Simulation summary

prereaction complex for the insertion ReCl5(g) + SiF2(g) → Re(SiClF2)Cl4(g), triplet
functional: ωB97X-D3(BJ)
Re-Cl distance (bond that the reaction breaks): 2.34 Å
Re-Cl Mayer bond order (bond that the reaction breaks): 0.86
Re-Si distance (bond that the reaction forms): 4.15 Å
Re-Si Mayer bond order (bond that the reaction forms): 0.00
Si-Cl distance (bond that the reaction forms): 2.84 Å
Si-Cl Mayer bond order (bond that the reaction forms): 0.20

metathesis reaction ReCl5 + SiH2I2 → ReCl4I + SiH2ClI in the gas phase
functional: ωB97X-D3(BJ)
Re-Cl distance (reacting bond in the first reactant): 2.29 Å
Re-Cl Mayer bond order (reacting bond in the first reactant): 1.04
Hirshfeld charge on the Re in the first reactant: 0.46 e
Si-I distance (reacting bond in the second reactant): 2.41 Å
Si-I Mayer bond order (reacting bond in the second reactant): 1.18
Hirshfeld charge on the Si in the second reactant: 0.24 e